Simulation summary

Compound; Symmetry; Functional; Remark; Top optical phonon [cm⁻¹]
rhombohedral ScGaAl2O6; No. 146; SevenNet-0 (machine-learned potential); without LO-TO splitting; 671